Task: estimate the PET-MAD-S 1.6 (machine-learned potential) result for SiGe (Imm2) (-1.6% uniaxial strain along [100]).
Answer: energy relative to the unstrained cell 2.207 meV/atom and uniaxial stress, positive in tension -2.095 GPa

Q: What does PET-OMAD-S (machine-learned potential) give for Ti2Nb2MoN5 (Cm) (+2.4% biaxial strain in the (001) plane)?
A: The energy relative to the unstrained cell is 15.25 meV/atom and the mean in-plane stress, positive in tension is 9.685 GPa.

Task: estimate the PET-MAD-S 1.6 (machine-learned potential) result for silicon dioxide (P1) (-1.2% (001) biaxial strain).
Answer: energy relative to the unstrained cell 1.388 meV/atom and mean in-plane stress, positive in tension -1.039 GPa

Task: estimate the PET-MAD-S 1.6 (machine-learned potential) result for Bi4Si3O12 (I-43d) (-0.8% uniaxial strain along [001]).
Answer: energy relative to the unstrained cell 0.395 meV/atom and uniaxial stress, positive in tension -1.078 GPa

Q: What does MEAM (force field) give for Al3Mg (Cmmm) (+3% (001) biaxial strain)?
A: The energy relative to the unstrained cell is 9.561 meV/atom and the mean in-plane stress, positive in tension is 2.754 GPa.

Q: What does PET-OMat-S (machine-learned potential) give for In2Ga4As5Sb (P3m1) (-2% uniaxial strain along [11-20])?
A: The energy relative to the unstrained cell is 2.471 meV/atom and the uniaxial stress, positive in tension is -1.459 GPa.

Task: estimate the PBE result for TaVC2 (P-6) (-2.4% (11-20) biaxial strain).
Answer: energy relative to the unstrained cell 10.84 meV/atom and mean in-plane stress, positive in tension -5.963 GPa

Task: estimate the MACE-MPA-0 (machine-learned potential) result for Ni8CoFe3 (Pmmm) (-2.25% (100) biaxial strain).
Answer: energy relative to the unstrained cell 11.05 meV/atom and mean in-plane stress, positive in tension -7.468 GPa

Task: estimate the SevenNet-l3i5 (machine-learned potential) result for NiCoRuSi6 (P3m1) (+2.25% [11-20]/[0001] shear strain).
Answer: energy relative to the unstrained cell 0.734 meV/atom and shear stress 0.767 GPa

Q: What does PET-OMAD-S (machine-learned potential) give for InHg (R-3m) (-1.2% (0001) biaxial strain)?
A: The energy relative to the unstrained cell is 0.922 meV/atom and the mean in-plane stress, positive in tension is -0.553 GPa.

Q: What does PBEsol give for a 2D form of SnGeBi4Te8 (-1% in-plane uniaxial strain perpendicular to the shortest lattice vector)?
A: The energy relative to the unstrained cell is 0.591 meV/atom and the uniaxial stress, positive in tension is -0.753 N/m.

Q: What does PBEsol give for α-boron suboxide (uniaxially strained by -0.8% along [1-100])?
A: The energy relative to the unstrained cell is 0.857 meV/atom and the uniaxial stress, positive in tension is -4.474 GPa.

Q: What does PBE give for B1 silver(I) chloride (-3% (110) biaxial strain)?
A: The energy relative to the unstrained cell is 4.515 meV/atom and the mean in-plane stress, positive in tension is -0.981 GPa.

Q: What does MEAM (force field) give for PdNi3 (Cmmm) (-1.2% biaxial strain in the (100) plane)?
A: The energy relative to the unstrained cell is 3.749 meV/atom and the mean in-plane stress, positive in tension is -4.162 GPa.

Task: estimate the MACE-MPA-0 (machine-learned potential) result for layered lithium cobaltate (R-3m) (+3% (0001) biaxial strain).
Answer: energy relative to the unstrained cell 14.68 meV/atom and mean in-plane stress, positive in tension 8.284 GPa

Q: What does GFN1-xTB (tight binding) give for SnSi6Ge7 (R3m) (uniaxially strained by -1% along [0001])?
A: The energy relative to the unstrained cell is 0.835 meV/atom and the uniaxial stress, positive in tension is -1.145 GPa.